r2SCAN+rVV10 gives FrZnSbTe3 in No. 63 a nearest neighbours (Zn–Te) of 2.64 Å, a nearest neighbours (Sb–Te) of 3.03 Å and a nearest neighbours (Fr–Te) of 3.92 Å.

r2SCAN gives Ti2Mn2Ir2ZnAl in No. 115 a nearest neighbours (Ir–Al) of 2.63 Å, a nearest neighbours (Mn–Zn) of 2.63 Å, a nearest neighbours (Ti–Ir) of 2.63 Å and a nearest neighbours (Ti–Mn) of 2.63 Å.

r2SCAN predicts that Ba3NpTi2O9 in No. 164 has a nearest neighbours (Ti–O) of 1.96 Å, a nearest neighbours (Np–O) of 2.21 Å and a nearest neighbours (Ba–O) of 2.84 Å.

r2SCAN gives Y2Pd9Sn in P4/mmm a nearest neighbours (Pd–Pd) of 2.80 Å, a nearest neighbours (Pd–Sn) of 2.80 Å and a nearest neighbours (Y–Pd) of 2.89 Å.

r2SCAN predicts that Sr2Pt4AgGe3 in No. 115 has a nearest neighbours (Pt–Ge) of 2.44 Å, a nearest neighbours (Pt–Ag) of 2.66 Å and a nearest neighbours (Sr–Pt) of 3.30 Å.

r2SCAN+rVV10 gives La3BiAsO in P21/m a nearest neighbours (La–O) of 2.34 Å, a nearest neighbours (La–As) of 3.00 Å and a nearest neighbours (La–Bi) of 3.30 Å.

r2SCAN gives La6PtGa2 in P-62m a nearest neighbours (La–Pt) of 3.07 Å and a nearest neighbours (La–Ga) of 3.12 Å.

r2SCAN gives TaNb2Sn in P4/mmm a nearest neighbours (Ta–Nb) of 2.88 Å and a nearest neighbours (Nb–Sn) of 2.94 Å.